Simulation summary

Within PBE0-D3(BJ)/SMD//B3LYP-D4, the wet-etch reaction in which aqueous NH2O⁻ breaks the Si-Si bond of silicon modeled as a SiH(SiH3)F-SiH3 cluster (associative attack at 1 molar etchant, with 3 more water molecules included explicitly) (remark: this method missed its lab check; in ωB97M-V/SMD it lies below a neighboring minimum, so is no barrier from that side) is found to have a relative Gibbs energy of TS4 (hydrogen transfer, 25 °C, separated reactants taken as zero) of 19.4 kJ mol⁻¹. Within PBE0-D3(BJ)/SMD//B3LYP-D4, the aqueous cleavage of the Si-Si bond of SiH2(NH2)-SiH3 (a cluster model of silicon-rich nitride) by HF (3 further explicit waters, etchant at 1 mol/L, associative path) (remark: this method missed its lab check; in ωB97M-V/SMD it lies below a neighboring minimum, so is no barrier from that side) is found to have a ΔG_TS4 relative to the sum of the isolated reactants (transfer of 2 H, T = 25 °C) of 26.4 kJ mol⁻¹. the breaking of the Si–H bond in SiF3-H by aqueous NH2O⁻ (associative attack at 1 molar etchant, with 3 more water molecules included explicitly) was studied in r2SCAN-D4/SMD//B3LYP-D4 (remark: this method missed its lab check), where its Gibbs energy of the fourth transition state relative to the separated reactants (Si-H breaks and H transfer, 25 °C) equals -49.2 kJ/mol and its product-complex free energy at 25 °C, referenced to the free reactants equals -154.5 kJ mol⁻¹. the aqueous cleavage of the Si-Si bond of SiF3-SiH3 (a cluster model of silicon) by NH2O⁻ (3 further explicit waters, etchant at 1 mol/L, associative path) was studied in ωB97M-V/SMD//B3LYP-D4 (remark: this method missed its lab check), where its G_rel (TS4, Si-O formation, 25 °C, zero at separated reactants) equals -49.4 kJ mol⁻¹, its ΔG(INT4) vs. separated reactants (adduct, 25 °C) equals -64.8 kJ mol⁻¹, its Gibbs energy of the fifth transition state relative to the separated reactants (Si-Si breaks, 25 °C) equals -38.6 kJ/mol, its Gibbs energy of the fifth intermediate relative to the separated reactants (with the bond broken and a new group on the center, 25 °C) equals -60.5 kJ/mol, its Gibbs energy of the sixth transition state relative to the separated reactants, H transfer, 25 °C equals -58.4 kJ mol⁻¹ and its product-complex free energy at 25 °C, referenced to the free reactants equals -178.7 kJ mol⁻¹. Within LC-ωPBE-D3(BJ)/SMD//B3LYP-D4, Si-Si bond scission of SiF3-SiF3 by water in aqueous solution (silicon cluster model) (pure water, 3 explicit water molecules added, via the associative pathway) (remark: this method missed its lab check; in ωB97M-V/SMD it lies below a neighboring minimum, so is no barrier from that side) is found to have a relative Gibbs energy of TS4 (hydrogen transfer, 25 °C, separated reactants taken as zero) of 11.4 kJ mol⁻¹. Within r2SCAN-D4/SMD//B3LYP-D4, the wet-etch reaction in which aqueous HF2⁻ breaks the Si-Si bond of silicon modeled as a SiH2(SiH3)-SiH3 cluster (associative attack at 1 molar etchant, with 6 more water molecules included explicitly) (remark: this method missed its lab check; in ωB97M-V/SMD it lies below a neighboring minimum, so is no barrier from that side) is found to have a ΔG_TS4 relative to the sum of the isolated reactants (transfer of 2 H, T = 25 °C) of 101.9 kJ mol⁻¹. the aqueous cleavage of the Si-N bond of SiF2-NH in the ring SiF2NH(SiH2NH) (a cluster model of silicon nitride) by H3PO4 (3 further explicit waters, etchant at 1 mol/L, associative path) was studied in ωB97M-V/SMD//B3LYP-D4 (remark: this method missed its lab check), where its G_rel (TS4, Si-O formation, 25 °C, zero at separated reactants) equals -20.7 kJ mol⁻¹, its ΔG(INT4) vs. separated reactants (adduct, 25 °C) equals -97.1 kJ mol⁻¹, its Gibbs free energy of the fifth transition state (Si–N bond cleavage) relative to the separated reactants at 25 °C equals -85.1 kJ mol⁻¹ and its product-complex free energy at 25 °C, referenced to the free reactants equals -92.0 kJ mol⁻¹. the cleavage of the Si–N bond of the silicon nitride cluster model Si(NH2)3-NH2 by NH3 in aqueous solution (associative attack at 1 molar etchant, with 3 more water molecules included explicitly) was studied in ωB97M-V/C-PCM//B3LYP-D4 (remark: this method missed its lab check; in ωB97M-V/SMD it lies below a neighboring minimum, so is no barrier from that side), where its TS4 Gibbs energy ΔG referenced to the separate reactants at 25 °C (Si–N bond rupture) equals 65.3 kJ mol⁻¹. aqueous-phase Si–C scission by HF2⁻ in the SiF3-C(SiH3)3 cluster model of SiC or SiCO (associative attack at 1 molar etchant, with 3 more water molecules included explicitly) was studied in r2SCAN-D4/SMD//B3LYP-D4 (remark: this method missed its lab check; in ωB97M-V/SMD it lies below a neighboring minimum, so is no barrier from that side), where its ΔG_TS4 relative to the sum of the isolated reactants (transfer of 2 H, T = 25 °C) equals 55.0 kJ mol⁻¹.